When the extrinsic stacking fault on (1 1 1) with displacement vector 1/6[1 1 -2] on each of two planes in fcc Au is calculated with RPBE (remark: not checked against measurements), the stacking fault energy is 0.026 J/m².
When the intrinsic stacking fault on (1 1 1) with displacement vector 1/6[1 1 -2] in fcc Rh is calculated with RPBE (remark: not checked against measurements), the stacking fault energy is 0.198 J/m².
We ran PBEsol on the intrinsic stacking fault on (1 1 1) with displacement vector 1/6[1 1 -2] in fcc Cu (remark: not checked against measurements) and found that its stacking fault energy is 0.048 J/m².
We ran RPBE on the stacking fault on (1 1 0) with displacement vector 1/4[1 -1 1] in C11b WSi2 (remark: not checked against measurements) and found that its stacking fault energy is 0.467 J/m².
When the superlattice extrinsic stacking fault on (1 1 1) with displacement vector 1/3[-1 -1 2] on each of two planes in L12 Al3Sc is calculated with PBEsol (remark: not checked against measurements), the stacking fault energy is 0.157 J/m².